DFT results

Nb3Se4 (P63/m, #176), (21-30) facet, terminated by Nb over Se, Se, Nb, Se, Nb, Nb, Se, Se, a half-occupied layer of Se and Se and, on the other side, terminated by a half-occupied layer of Se over Nb, Se, Nb, Nb, Se, 2 Se, Se, Nb and Nb; r2SCAN; average surface energy: 0.78 J/m2; average of the principal surface stresses (mean of both faces, tension positive): 0.5 N/m
IrSbS (Pca21, #29), (001) facet, terminated by Sb over Ir and, on the other side, terminated by S over Ir; r2SCAN; average surface energy: 1.30 J/m2; average of the principal surface stresses (mean of both faces, tension positive): 0.2 N/m
AgCuAl2Se4 (I-42m), (001) surface, ending in Ag (out of AgCu) over 2 Se and, on the other side, ending in Cu (out of AgCu) over 2 Se; r2SCAN; average surface energy: 0.33 J/m2; average of the principal surface stresses (mean of both faces, tension positive): -0.2 N/m
Mg2CrRh5B2 (P4/mbm, #127), (100) facet, terminated by Mg over Rh and, on the other side, terminated by B over Rh; r2SCAN; average surface energy: 2.08 J/m2; average of the principal surface stresses (mean of both faces, tension positive): 0.4 N/m
L21 Fe2VAl, (100) facet, terminated by VAl over 2 Fe and, on the other side, terminated by 2 Fe over VAl; r2SCAN; average surface energy: 3.84 J/m2; average of the principal surface stresses (mean of both faces, tension positive): 3.6 N/m
Sc7CBr12 (R3, #146), (4-3-11) facet, terminated by Br (out of ScBr) over Br, ScBr (out of Sc2Br), Br (out of ScBr), Sc (out of Sc2Br), Br, Br, ScBr, C, Br, Sc (out of ScBr) and Br and, on the other side, terminated by Br (out of ScBr) over Br, ScBr (out of Sc2Br), Br, Sc (out of ScBr), Sc (out of Sc2Br), Br, Br, ScBr, C, Br, Sc (out of ScBr) and Br; r2SCAN+rVV10; average surface energy: 0.40 J/m2; average of the principal surface stresses (mean of both faces, tension positive): -0.1 N/m
YZrAs (I4/mmm, #139), (101) facet, terminated by Y over Zr and, on the other side, terminated by As over Zr; r2SCAN; average surface energy: 1.42 J/m2; average of the principal surface stresses (mean of both faces, tension positive): 1.9 N/m
gamma-TiCu, (101) facet, terminated by a half-occupied layer of Ti over Ti and, on the other side, terminated by a half-occupied layer of Ti over Cu; r2SCAN; average surface energy: 2.36 J/m2; average of the principal surface stresses (mean of both faces, tension positive): 2.2 N/m
LaInTeO6 (P312, #149), (10-10) facet, terminated by In over 2 O and, on the other side, terminated by La over 2 O; r2SCAN; average surface energy: 1.24 J/m2; filled surface-state position with respect to the VB maximum: 0.34 eV; empty surface state depth below EC: 0.44 eV; average of the principal surface stresses (mean of both faces, tension positive): 0.2 N/m
KSb4F13 (I-4, #82), (110) facet, terminated by a half-occupied layer of K over F; r2SCAN; average surface energy: 0.22 J/m2; average of the principal surface stresses (mean of both faces, tension positive): -0.2 N/m
Ti6O (P-31c, #163), (0001) facet, terminated by O over 3 Ti and, on the other side, terminated by 3 Ti over 3 Ti; r2SCAN; average surface energy: 2.14 J/m2; average of the principal surface stresses (mean of both faces, tension positive): 0.6 N/m
Co3GaGe2 (P6/mmm, #191), (0001) facet, terminated by 2 Ge over Co3Ga and, on the other side, terminated by Co3Ga over 2 Ge; r2SCAN; average surface energy: 1.41 J/m2; average of the principal surface stresses (mean of both faces, tension positive): 2.8 N/m
Ni2MnAl (Fm-3m, #225), (111) facet, terminated by Mn over Ni and, on the other side, terminated by Ni over Al; r2SCAN; average surface energy: 2.17 J/m2; average of the principal surface stresses (mean of both faces, tension positive): 2.1 N/m
MgNi2O4 (I41/a, #88), (110) facet, terminated by Mg over O and, on the other side, terminated by O over Ni2O2; r2SCAN; average surface energy: 1.18 J/m2; average of the principal surface stresses (mean of both faces, tension positive): 1.6 N/m
MgCd4S5 (I-4), (132) surface, ending in MgCd4S5 over MgCd4S5; r2SCAN+rVV10; average surface energy: 0.63 J/m2; average of the principal surface stresses (mean of both faces, tension positive): 0.1 N/m
DyCr4Al8 (I4/mmm, #139), (101) facet, terminated by DyCr2Al2 over Al and, on the other side, terminated by Al over Al and Cr2Al2; r2SCAN; average surface energy: 1.64 J/m2; average of the principal surface stresses (mean of both faces, tension positive): 0.3 N/m